Calculated properties

Formula & Space group & System & Theory & Remark & Result \\
\hline
third transition state in the aqueous cleavage of the Ti-O bond of Ti(OH)3-OTi(OH)3 (a cluster model of TiO2) by two HF & - & 3 further explicit waters, etchant at 1 mol/L, its parts already together, a path on which the metal first binds the new group; at this point: Ti-F forms and 2 H transfers & B3LYP-D4/C-PCM & - & Ti(central)–O(leaving) bond length 1.791 Å; magnitude of the imaginary frequency ν‡ 87 cm⁻¹; r(Ti–F, forming) 2.840 Å; angle between the incoming and leaving groups at the reaction center 76 deg \\
rearranged hydroxyl-terminated (OH) hexagonal La2O3(0001) slab after HF adsorption at 0.8 molecules nm⁻² & - & 1.20 nm^2 surface supercell & r²SCAN+rVV10 & a rebuilt layer, which a real surface needn't reach & N_broken (back bonds, per cell) 3 \\
bare Mo(110) & - & reaction [C4H9S]* + TaCl5 → Cl* + [C4H9S]TaCl4* at a full inhibitor layer of butanethiol (bound by BuSH → C4H9S* + ½ H2; 5.9 per nm²), less one molecule per cell,, 1.54 nm² cell & r²SCAN+rVV10 & not checked against measurements; the top may be a constrained point on the way into the layer & apparent barrier (transition state vs. separated reactants) 0.37 eV \\
hydroxylated (0001) surface of wurtzite ZnO with 5.6 bridging OH groups per nm² & - & Sn atom (in C6H18N3Sn; bonded to 3 N, and to 2 O of the surface) of the adsorbed product of the step O-H* + Sn(NMe2)4 → O-Sn(NMe2)3* + HNMe2, coverage 0.92 × 10¹⁴ cm⁻² & HSE06 ΔSCF on r²SCAN+rVV10 geometries & its lab check passed, but had no case like this; the slab has an unscreened polarization field; the slab's own field lowers the top's lines by roughly 0.2 eV against the substrate's; its calibration, in a metal, may not carry over; the product may have lower forms & Sn 3d5/2 XPS peak position on a binding-energy scale zeroed at the adsorbate-free surface's vacuum level and calibrated with one measured line 489.30 eV \\
2×1-reconstructed Si(100) with both atoms of each dimer terminated by one Cl apiece & - & B2H6 adsorbed, simulation cell cross-section 1.18 nm² & r²SCAN+rVV10 & - & change in the cell's dipole moment on adsorption (positive if its positive end points outward) 0.01 e Å; zero-point energy (ZPE) contribution to the adsorption energy 0.02 eV; adsorption entropy from harmonic vibrational frequencies at 250 °C and 1 bar -110 J/(mol K) \\
zinc-blende InAs & F-43m & interstitial H, charge +1, no free-carrier scattering, 1e20 defects/cm³ & HSE06 (partly with r²SCAN force constants) + T-matrix and Boltzmann transport & the same calculation in r2SCAN missed its lab check on dopants that give free carriers; the defect's scattering is probably a little low; rough, as an atom is too loosely held to be harmonic & average phonon-defect scattering rate at 0.5 THz 0.25 ns⁻¹; average phonon-defect scattering rate at 1 THz 17 ns⁻¹; average phonon-defect scattering rate at 1.5 THz 48 ns⁻¹; average phonon-defect scattering rate at 2 THz 29 ns⁻¹ \\
surface reaction CoCl* + H* = Co* + HCl* on the Co/Si-terminated (110) facet of CoSi2 & - & - & rev-vdW-DF2 & this method missed its lab check & Ea relative to separately adsorbed reactants 0.74 eV \\
gas-phase reaction GaCl2(NHEt) → GaCl2(NH2) + C2H4 & - & - & transition-state theory on CCSD(T)//PBE0-D3(BJ) & not checked against measurements & log10 of the first-order rate coefficient at the high-pressure limit, in s⁻¹, at 200 °C -20.8; log10 of the first-order rate coefficient at the high-pressure limit, in s⁻¹, at 300 °C -14.9; log10 of the first-order rate coefficient at the high-pressure limit, in s⁻¹, at 400 °C -10.7 \\